Calculations on the reaction O-H* + HfCl4 → O-HfCl3* + HCl at a full inhibitor layer of (dimethylamino)trimethylsilane (bound by SiMe3(NMe2) + H* → SiC3H9* + C2H7N; 2.5 per nm²) on disordered RuO2 layer on Ru(0001), with 3.8 OH per nm² (a model of ruthenium's native oxide) (1.57 nm² cell, gas at 10 Pa) with transition-state theory on optB88-vdW//r2SCAN+rVV10 (remark: not checked against measurements; from a constrained structure, not a true saddle; its electronic state is in doubt; one patch of a glass that a learned potential made; other bonds change too; the inhibitors move aside, over an unknown barrier; the top may be a constrained point on the way into the layer; with estimated vibrations) yield a log10 of the net rate per site in s⁻¹, ignoring competing reactions (150 °C) of -8.4, a log10 of the net rate per site in s⁻¹, ignoring competing reactions (250 °C) of -7.2 and a log10 of the net rate per site in s⁻¹, ignoring competing reactions (350 °C) of -6.3.
With transition-state theory on rev-vdW-DF2//r2SCAN+rVV10, we obtain for the reaction Mo(cht)(CO)3 → Mo(cht)(CO)2* + CO* (Mo(cht)(CO)3 = tricarbonyl(cycloheptatriene)molybdenum) on bare Ru(0001) (1.01 nm² cell, gas at 10 Pa) (remark: this method missed its lab check on sticking probabilities; a higher saddle may lie on the way; a lower path may exist; the adsorbed molecule has a nearly broken bond; the product can fall back, so it assumes a further step that takes 1 s) a log10 of the net rate per site in s⁻¹, ignoring competing reactions (150 °C) of -1.7, a log10 of the net rate per site in s⁻¹, ignoring competing reactions (250 °C) of -1.1, a log10 of the net rate per site in s⁻¹, ignoring competing reactions (350 °C) of -0.8 and a log10 of the net rate per site in s⁻¹, ignoring competing reactions (450 °C) of -0.5.
With transition-state theory on rev-vdW-DF2//r2SCAN+rVV10, we obtain for the reaction [C5H7O2]* + Ru(EtCp)2 → EtCp* + [C5H7O2]Ru(EtCp)* (Ru(EtCp)2 = bis(ethylcyclopentadienyl)ruthenium) at a full inhibitor layer of acetylacetone (enol) (bound by Hacac + OH* → C5H7O2* + H2O; 3.3 per nm²), less one molecule per cell, on a-HfO2 with a surface OH coverage of 6.7 per nm² (1.19 nm² surface unit cell, gas-phase pressure of 10 Pa) (remark: not checked against measurements; crowded by its periodic images; from a constrained structure, not a true saddle; one patch of a glass that a learned potential made; the final products' energy is unknown; with estimated vibrations) a log10 of the net rate per site in s⁻¹, ignoring competing reactions (150 °C) of -54.0, a log10 of the net rate per site in s⁻¹, ignoring competing reactions (250 °C) of -44.1 and a log10 of the net rate per site in s⁻¹, ignoring competing reactions (350 °C) of -37.3.
With transition-state theory on optB88-vdW//r2SCAN+rVV10, we obtain for the reaction WF5* + H2 → WHF4* + HF on amorphous Al2O3 with 7.2 OH nm⁻² after the reaction O-H* + WF6 → O-WF5* + HF (1.11 nm² surface unit cell, gas-phase pressure of 10 Pa) (remark: not checked against measurements; one patch of a glass that a learned potential made; the precursor's own reaction is doubtful; the slab has a lower form) a log10 of the net rate per site in s⁻¹, ignoring competing reactions (150 °C) of -17.9, a log10 of the net rate per site in s⁻¹, ignoring competing reactions (250 °C) of -14.1, a log10 of the net rate per site in s⁻¹, ignoring competing reactions (350 °C) of -11.5 and a log10 of the net rate per site in s⁻¹, ignoring competing reactions (450 °C) of -9.6.
With transition-state theory on HSE06-D3(BJ)//r2SCAN+rVV10, we obtain for the reaction O-H* + HfCp(NMe2)3 → O-Hf(C5H5)(NMe2)2* + HNMe2 (HfCp(NMe2)3 = (cyclopentadienyl)tris(dimethylamido)hafnium) at a full inhibitor layer of butylphosphonic acid (bound by BuPO3H2 + OH* → PC4H10O3* + H2O; 3.4 per nm²), less one molecule per cell, on a-SiO2 with a surface OH coverage of 4.1 per nm² (1.45 nm² surface unit cell, gas-phase pressure of 10 Pa) (remark: not checked against measurements; a spectator ligand has slipped on or left its metal; one patch of a glass that a learned potential made; the slab has a lower form; with estimated vibrations) a log10 of the net rate per site in s⁻¹, ignoring competing reactions (150 °C) of -9.1, a log10 of the net rate per site in s⁻¹, ignoring competing reactions (250 °C) of -8.3 and a log10 of the net rate per site in s⁻¹, ignoring competing reactions (350 °C) of -7.8.
Calculations on the reaction MoCl5 → MoCl4* + Cl* at a full inhibitor layer of 1,3-dimethylimidazol-2-ylidene (bound by IMe → C5H7N2* + ½ H2; 2.6 per nm²), less one molecule per cell, on bare Mo(110) (1.54 nm² cell, gas at 10 Pa) with transition-state theory on r2SCAN+rVV10 (remark: not checked against measurements; the product can fall back, so it assumes a further step that takes 1 s; with estimated vibrations) yield a log10 of the net rate per site in s⁻¹, ignoring competing reactions (250 °C) of 1.3, a log10 of the net rate per site in s⁻¹, ignoring competing reactions (400 °C) of 1.0 and a log10 of the net rate per site in s⁻¹, ignoring competing reactions (550 °C) of 0.8.
With transition-state theory on optB88-vdW//r2SCAN+rVV10, we obtain for the reaction Mo(cht)(CO)3 → C10H7MoO3* + H* (by C-H scission, on the surface's metal atoms; Mo(cht)(CO)3 = tricarbonyl(cycloheptatriene)molybdenum) at a full inhibitor layer of acetic acid (bound by AcOH → C2H3O2* + ½ H2; 5.6 per nm²), less one molecule per cell, on clean TiN(100) surface (1.78 nm² surface unit cell, gas-phase pressure of 10 Pa) (remark: not checked against measurements; assumes that the H is carried off; with estimated vibrations) a log10 of the net rate per site in s⁻¹, ignoring competing reactions (150 °C) of -16.7, a log10 of the net rate per site in s⁻¹, ignoring competing reactions (250 °C) of -14.1 and a log10 of the net rate per site in s⁻¹, ignoring competing reactions (350 °C) of -12.4.
Calculations on the reaction N-H* + MoF6 → N-MoF5* + HF at a full inhibitor layer of acetic acid (bound by AcOH + NH2* → C2H3O2* + NH3; 4.3 per nm²), less one molecule per cell, on amorphous Si3N4 with 4.3 NH2 and 4.3 NH per nm² (1.16 nm² cell, gas at 10 Pa) with transition-state theory on r2SCAN+rVV10 (remark: not checked against measurements; its edge-sharing tetrahedra may be unusually reactive; one patch of a glass that a learned potential made; the slab has a lower form; with estimated vibrations) yield a log10 of the net rate per site in s⁻¹, ignoring competing reactions (250 °C) of -3.2, a log10 of the net rate per site in s⁻¹, ignoring competing reactions (400 °C) of -2.5 and a log10 of the net rate per site in s⁻¹, ignoring competing reactions (550 °C) of -2.0.
With transition-state theory on rev-vdW-DF2//r2SCAN+rVV10, we obtain for the reaction O-H* + HfCpCl3 → O-HfCl3* + CpH (HfCpCl3 = trichloro(cyclopentadienyl)hafnium) on a-TiO2 with a surface OH coverage of 4.1 per nm² (1.46 nm² surface unit cell, gas-phase pressure of 10 Pa) (remark: this method missed its lab check on sticking probabilities; one patch of a glass that a learned potential made; with estimated vibrations) a log10 of the net rate per site in s⁻¹, ignoring competing reactions (150 °C) of 1.2, a log10 of the net rate per site in s⁻¹, ignoring competing reactions (250 °C) of 1.1, a log10 of the net rate per site in s⁻¹, ignoring competing reactions (350 °C) of 0.5 and a log10 of the net rate per site in s⁻¹, ignoring competing reactions (450 °C) of 0.1.
With transition-state theory on ωB97M-V//r2SCAN+rVV10, we obtain for the reaction O-H* + Ru(EtCp)2 → O-Ru(EtCp)* + EtCpH (Ru(EtCp)2 = bis(ethylcyclopentadienyl)ruthenium) on a-Ta2O5 with a surface OH coverage of 4.7 per nm² (1.27 nm² surface unit cell, gas-phase pressure of 10 Pa) (remark: r2SCAN+rVV10 missed its lab check on sticking probabilities; one patch of a glass that a learned potential made; the slab has a lower form) a log10 of the net rate per site in s⁻¹, ignoring competing reactions (150 °C) of -9.9, a log10 of the net rate per site in s⁻¹, ignoring competing reactions (250 °C) of -5.6, a log10 of the net rate per site in s⁻¹, ignoring competing reactions (350 °C) of -4.8 and a log10 of the net rate per site in s⁻¹, ignoring competing reactions (450 °C) of -4.5.
Calculations on the reaction MoO2Cl2 → MoO2Cl* + Cl* at a full inhibitor layer of bis(dimethylamino)dimethylsilane (bound by SiMe2(NMe2)2 → SiC6H17N2* + ½ H2; 1.2 per nm²), less one molecule per cell, on clean (111) surface of platinum (1.67 nm² surface unit cell, gas-phase pressure of 10 Pa) with transition-state theory on optB88-vdW//r2SCAN+rVV10 (remark: not checked against measurements; the product can fall back, so it assumes a further step that takes 1 s; with estimated vibrations) yield a log10 of the net rate per site in s⁻¹, ignoring competing reactions (250 °C) of 2.3, a log10 of the net rate per site in s⁻¹, ignoring competing reactions (400 °C) of -1.1 and a log10 of the net rate per site in s⁻¹, ignoring competing reactions (550 °C) of -3.2.
With transition-state theory on r2SCAN+rVV10, we obtain for the reaction Hf(NMe2)4 → Hf(NMe2)3* + NMe2* (Hf(NMe2)4 = tetrakis(dimethylamido)hafnium) at a full inhibitor layer of butanal (bound by butanal → C4H7O* + ½ H2; 4.0 per nm²) on bare W(110) (1.48 nm² cell, gas at 10 Pa) (remark: not checked against measurements; a higher saddle may lie on the way; the inhibitors move aside, over an unknown barrier; with estimated vibrations) a log10 of the net rate per site in s⁻¹, ignoring competing reactions (150 °C) of -35.6, a log10 of the net rate per site in s⁻¹, ignoring competing reactions (250 °C) of -30.2 and a log10 of the net rate per site in s⁻¹, ignoring competing reactions (350 °C) of -26.4.
Calculations on the reaction [C4H10O3P]* + Ru(dmbd)(CO)3 → [C4H10O3P]Ru(dmbd)(CO)2* + CO (Ru(dmbd)(CO)3 = tricarbonyl(2,3-dimethylbutadiene)ruthenium) at a full inhibitor layer of butylphosphonic acid (bound by BuPO3H2 → PC4H10O3* + ½ H2; 5.4 per nm²) on clean (111) surface of copper (1.48 nm² surface unit cell, gas-phase pressure of 10 Pa) with transition-state theory on optB88-vdW//r2SCAN+rVV10 (remark: not checked against measurements; from a constrained structure, not a true saddle; the final products' energy is unknown; with estimated vibrations) yield a log10 of the net rate per site in s⁻¹, ignoring competing reactions (150 °C) of -64.7, a log10 of the net rate per site in s⁻¹, ignoring competing reactions (250 °C) of -53.0 and a log10 of the net rate per site in s⁻¹, ignoring competing reactions (350 °C) of -45.0.
Calculations on the reaction [C6H5N]H* + HfCl4 → [C6H5N]HfCl3* + HCl at a full inhibitor layer of aniline (bound by aniline + OH* → C6H6N* + H2O; 2.3 per nm²) on monoclinic ZrO2(-111), hydroxylated (4.5 bridging OH per nm²) (1.33 nm² surface unit cell, gas-phase pressure of 10 Pa) with transition-state theory on r2SCAN+rVV10 (remark: not checked against measurements; a higher saddle may lie on the way; from a constrained structure, not a true saddle; the true top may be higher; with estimated vibrations) yield a log10 of the net rate per site in s⁻¹, ignoring competing reactions (150 °C) of 0.0, a log10 of the net rate per site in s⁻¹, ignoring competing reactions (250 °C) of 2.4 and a log10 of the net rate per site in s⁻¹, ignoring competing reactions (350 °C) of 2.9.
Calculations on the reaction aniline → NHPh* + H* (by N-H scission, opening one of the surface's Si-Si bonds) on Si(100)-(2×1), with one Cl on each dimer atom (1.18 nm² cell, gas at 10 Pa) with transition-state theory on r2SCAN+rVV10 (remark: this method missed its lab check on sticking probabilities; the product can fall back, so it assumes a further step that takes 1 s; with estimated vibrations) yield a log10 of the net rate per site in s⁻¹, ignoring competing reactions (150 °C) of -15.9, a log10 of the net rate per site in s⁻¹, ignoring competing reactions (250 °C) of -15.6, a log10 of the net rate per site in s⁻¹, ignoring competing reactions (350 °C) of -15.3 and a log10 of the net rate per site in s⁻¹, ignoring competing reactions (450 °C) of -15.2.
Calculations on the reaction Ru(tmm)(CO)3 → Ru(tmm)(CO)2* + CO* (Ru(tmm)(CO)3 = tricarbonyl(trimethylenemethane)ruthenium) at a full inhibitor layer of acetylacetone (enol) (bound by Hacac → C5H7O2* + H*; 2.6 per nm²) on pristine C54-TiSi2(001) (1.57 nm² surface unit cell, gas-phase pressure of 10 Pa) with transition-state theory on optB88-vdW//r2SCAN+rVV10 (remark: not checked against measurements; a higher saddle may lie on the way; from a constrained structure, not a true saddle; other bonds change too; the inhibitors move aside, over an unknown barrier; the product can fall back, so it assumes a further step that takes 1 s; the slab has a lower form; with estimated vibrations) yield a log10 of the net rate per site in s⁻¹, ignoring competing reactions (150 °C) of -33.7, a log10 of the net rate per site in s⁻¹, ignoring competing reactions (250 °C) of -30.2 and a log10 of the net rate per site in s⁻¹, ignoring competing reactions (350 °C) of -27.8.